Simulation summary

Formula & Space group & Theory & Result \\
\hline
BaAuGa$_{2}$Si & Imm2 & r2SCAN & plasma frequency ω$_{p}$ 4.49 eV; rms Fermi velocity ⟨v_F²⟩^(1/2) 7.07 ×10⁵ m/s; figure of merit ρ$_{0λ}$ 18.2 ×10⁻¹⁶ Ω m²; minimum plasma frequency 3.48 eV; ħω_p (max) 4.95 eV; product of resistivity and electron mean free path along the most favourable axis 15.1 ×10⁻¹⁶ Ω m² \\
Nb$_{3}$Rh$_{2}$Ir & P4/mmm & r2SCAN & plasma frequency ω$_{p}$ 7.21 eV; rms Fermi velocity ⟨v_F²⟩^(1/2) 6.33 ×10⁵ m/s; figure of merit ρ$_{0λ}$ 6.31 ×10⁻¹⁶ Ω m²; minimum plasma frequency 6.81 eV; ħω_p (max) 7.40 eV; product of resistivity and electron mean free path along the most favourable axis 5.88 ×10⁻¹⁶ Ω m² \\
Ca3Au8Si3 & C2/m & r2SCAN & plasma frequency ω$_{p}$ 4.20 eV; rms Fermi velocity ⟨v_F²⟩^(1/2) 6.03 ×10⁵ m/s; figure of merit ρ$_{0λ}$ 17.7 ×10⁻¹⁶ Ω m²; minimum plasma frequency 3.38 eV; ħω_p (max) 4.85 eV; product of resistivity and electron mean free path along the most favourable axis 13.3 ×10⁻¹⁶ Ω m² \\
SrAm2Ti2O7 & I4/mmm & r2SCAN+U & plasma frequency ω$_{p}$ 0.44 eV; rms Fermi velocity ⟨v_F²⟩^(1/2) 0.91 ×10⁵ m/s; figure of merit ρ$_{0λ}$ 257 ×10⁻¹⁶ Ω m²; minimum plasma frequency 0.14 eV; ħω_p (max) 0.53 eV; product of resistivity and electron mean free path along the most favourable axis 179 ×10⁻¹⁶ Ω m² \\
Y$_{3}$Rh$_{8}$Pt & R$\bar{3}$m & r2SCAN & plasma frequency ω$_{p}$ 3.84 eV; rms Fermi velocity ⟨v_F²⟩^(1/2) 3.66 ×10⁵ m/s; figure of merit ρ$_{0λ}$ 12.9 ×10⁻¹⁶ Ω m²; minimum plasma frequency 3.06 eV; ħω_p (max) 4.17 eV; product of resistivity and electron mean free path along the most favourable axis 11.3 ×10⁻¹⁶ Ω m² \\
TiNbPdAl & P4mm & r2SCAN & plasma frequency ω$_{p}$ 3.26 eV; rms Fermi velocity ⟨v_F²⟩^(1/2) 4.15 ×10⁵ m/s; figure of merit ρ$_{0λ}$ 21.2 ×10⁻¹⁶ Ω m²; minimum plasma frequency 3.01 eV; ħω_p (max) 3.71 eV; product of resistivity and electron mean free path along the most favourable axis 19.1 ×10⁻¹⁶ Ω m² \\
CeMgGa & P-62m & r2SCAN & plasma frequency ω$_{p}$ 0.93 eV; rms Fermi velocity ⟨v_F²⟩^(1/2) 2.78 ×10⁵ m/s; figure of merit ρ$_{0λ}$ 169 ×10⁻¹⁶ Ω m²; minimum plasma frequency 0.74 eV; ħω_p (max) 1.21 eV; product of resistivity and electron mean free path along the most favourable axis 110 ×10⁻¹⁶ Ω m² \\
Sc$_{3}$IrIn$_{3}$Ge$_{2}$ & P$\bar{6}$2m & r2SCAN & plasma frequency ω$_{p}$ 2.75 eV; rms Fermi velocity ⟨v_F²⟩^(1/2) 4.60 ×10⁵ m/s; figure of merit ρ$_{0λ}$ 30.7 ×10⁻¹⁶ Ω m²; minimum plasma frequency 2.68 eV; ħω_p (max) 2.89 eV; product of resistivity and electron mean free path along the most favourable axis 23.8 ×10⁻¹⁶ Ω m² \\
La$_{6}$AgGa$_{2}$ & Immm & r2SCAN & plasma frequency ω$_{p}$ 1.57 eV; rms Fermi velocity ⟨v_F²⟩^(1/2) 1.85 ×10⁵ m/s; figure of merit ρ$_{0λ}$ 40.6 ×10⁻¹⁶ Ω m²; minimum plasma frequency 1.47 eV; ħω_p (max) 1.64 eV; product of resistivity and electron mean free path along the most favourable axis 37.5 ×10⁻¹⁶ Ω m² \\
HfTa$_{2}$Nb$_{2}$ & R$\bar{3}$m & r2SCAN & plasma frequency ω$_{p}$ 5.22 eV; rms Fermi velocity ⟨v_F²⟩^(1/2) 3.66 ×10⁵ m/s; figure of merit ρ$_{0λ}$ 7.38 ×10⁻¹⁶ Ω m²; minimum plasma frequency 4.85 eV; ħω_p (max) 5.40 eV; product of resistivity and electron mean free path along the most favourable axis 6.95 ×10⁻¹⁶ Ω m² \\
YAu & Cmcm & r2SCAN & plasma frequency ω$_{p}$ 3.79 eV; rms Fermi velocity ⟨v_F²⟩^(1/2) 4.36 ×10⁵ m/s; figure of merit ρ$_{0λ}$ 15.9 ×10⁻¹⁶ Ω m²; minimum plasma frequency 3.45 eV; ħω_p (max) 4.12 eV; product of resistivity and electron mean free path along the most favourable axis 13.9 ×10⁻¹⁶ Ω m² \\
Sr$_{2}$Ir$_{4}$GaSi$_{3}$ & P$\bar{4}$m2 & r2SCAN & plasma frequency ω$_{p}$ 4.02 eV; rms Fermi velocity ⟨v_F²⟩^(1/2) 5.43 ×10⁵ m/s; figure of merit ρ$_{0λ}$ 16.9 ×10⁻¹⁶ Ω m²; minimum plasma frequency 2.91 eV; ħω_p (max) 4.47 eV; product of resistivity and electron mean free path along the most favourable axis 13.6 ×10⁻¹⁶ Ω m² \\
CaLaY$_{2}$Se$_{4}$ & P2/m & r2SCAN+rVV10 & plasma frequency ω$_{p}$ 4.41 eV; rms Fermi velocity ⟨v_F²⟩^(1/2) 6.69 ×10⁵ m/s; figure of merit ρ$_{0λ}$ 17.7 ×10⁻¹⁶ Ω m²; minimum plasma frequency 4.20 eV; ħω_p (max) 4.72 eV; product of resistivity and electron mean free path along the most favourable axis 15.8 ×10⁻¹⁶ Ω m² \\
MgWNi$_{6}$ & P4/mmm & r2SCAN & plasma frequency ω$_{p}$ 2.19 eV; rms Fermi velocity ⟨v_F²⟩^(1/2) 3.64 ×10⁵ m/s; figure of merit ρ$_{0λ}$ 43.7 ×10⁻¹⁶ Ω m²; minimum plasma frequency 2.14 eV; ħω_p (max) 2.22 eV; product of resistivity and electron mean free path along the most favourable axis 42.6 ×10⁻¹⁶ Ω m² \\
Ca$_{2}$Rh$_{4}$PdAs$_{3}$ & P$\bar{4}$m2 & r2SCAN & plasma frequency ω$_{p}$ 3.03 eV; rms Fermi velocity ⟨v_F²⟩^(1/2) 2.96 ×10⁵ m/s; figure of merit ρ$_{0λ}$ 17.0 ×10⁻¹⁶ Ω m²; minimum plasma frequency 2.26 eV; ħω_p (max) 3.35 eV; product of resistivity and electron mean free path along the most favourable axis 14.1 ×10⁻¹⁶ Ω m² \\
Mg$_{2}$Ni$_{3}$In$_{2}$ & R3m & r2SCAN & plasma frequency ω$_{p}$ 4.81 eV; rms Fermi velocity ⟨v_F²⟩^(1/2) 6.55 ×10⁵ m/s; figure of merit ρ$_{0λ}$ 14.3 ×10⁻¹⁶ Ω m²; minimum plasma frequency 3.77 eV; ħω_p (max) 5.26 eV; product of resistivity and electron mean free path along the most favourable axis 12.0 ×10⁻¹⁶ Ω m² \\
Ti$_{5}$TaNb$_{2}$ & Cm & r2SCAN & plasma frequency ω$_{p}$ 4.02 eV; rms Fermi velocity ⟨v_F²⟩^(1/2) 2.99 ×10⁵ m/s; figure of merit ρ$_{0λ}$ 9.62 ×10⁻¹⁶ Ω m²; minimum plasma frequency 3.92 eV; ħω_p (max) 4.15 eV; product of resistivity and electron mean free path along the most favourable axis 9.01 ×10⁻¹⁶ Ω m² \\
CeRhPb & P$\bar{6}$2m & r2SCAN & plasma frequency ω$_{p}$ 1.58 eV; rms Fermi velocity ⟨v_F²⟩^(1/2) 1.06 ×10⁵ m/s; figure of merit ρ$_{0λ}$ 28.9 ×10⁻¹⁶ Ω m²; minimum plasma frequency 1.13 eV; ħω_p (max) 2.22 eV; product of resistivity and electron mean free path along the most favourable axis 15.4 ×10⁻¹⁶ Ω m² \\
TiNb$_{2}$Mo$_{6}$ & P$\bar{1}$ & r2SCAN & plasma frequency ω$_{p}$ 6.42 eV; rms Fermi velocity ⟨v_F²⟩^(1/2) 6.51 ×10⁵ m/s; figure of merit ρ$_{0λ}$ 8.55 ×10⁻¹⁶ Ω m²; minimum plasma frequency 5.39 eV; ħω_p (max) 7.40 eV; product of resistivity and electron mean free path along the most favourable axis 6.54 ×10⁻¹⁶ Ω m² \\
Cu$_{6}$GaGe & Pmm2 & r2SCAN & plasma frequency ω$_{p}$ 7.24 eV; rms Fermi velocity ⟨v_F²⟩^(1/2) 9.27 ×10⁵ m/s; figure of merit ρ$_{0λ}$ 9.10 ×10⁻¹⁶ Ω m²; minimum plasma frequency 6.65 eV; ħω_p (max) 8.15 eV; product of resistivity and electron mean free path along the most favourable axis 7.63 ×10⁻¹⁶ Ω m² \\
Hf$_{3}$Ni$_{4}$Si$_{2}$ & P$\bar{6}$2m & r2SCAN & plasma frequency ω$_{p}$ 3.40 eV; rms Fermi velocity ⟨v_F²⟩^(1/2) 2.74 ×10⁵ m/s; figure of merit ρ$_{0λ}$ 12.7 ×10⁻¹⁶ Ω m²; minimum plasma frequency 2.29 eV; ħω_p (max) 4.93 eV; product of resistivity and electron mean free path along the most favourable axis 6.01 ×10⁻¹⁶ Ω m² \\
Ca$_{2}$PdZn$_{3}$Al$_{4}$ & P$\bar{4}$m2 & r2SCAN & plasma frequency ω$_{p}$ 5.76 eV; rms Fermi velocity ⟨v_F²⟩^(1/2) 7.82 ×10⁵ m/s; figure of merit ρ$_{0λ}$ 12.0 ×10⁻¹⁶ Ω m²; minimum plasma frequency 5.18 eV; ħω_p (max) 6.02 eV; product of resistivity and electron mean free path along the most favourable axis 10.8 ×10⁻¹⁶ Ω m² \\
Zr$_{2}$NbCu & P4/mmm & r2SCAN & plasma frequency ω$_{p}$ 5.07 eV; rms Fermi velocity ⟨v_F²⟩^(1/2) 4.30 ×10⁵ m/s; figure of merit ρ$_{0λ}$ 8.64 ×10⁻¹⁶ Ω m²; minimum plasma frequency 4.44 eV; ħω_p (max) 5.36 eV; product of resistivity and electron mean free path along the most favourable axis 7.59 ×10⁻¹⁶ Ω m² \\
SrW$_{4}$O$_{12}$ & Im$\bar{3}$m & r2SCAN+U & plasma frequency ω$_{p}$ 4.23 eV; rms Fermi velocity ⟨v_F²⟩^(1/2) 7.39 ×10⁵ m/s; figure of merit ρ$_{0λ}$ 20.3 ×10⁻¹⁶ Ω m²; transport spin polarisation 13 % \\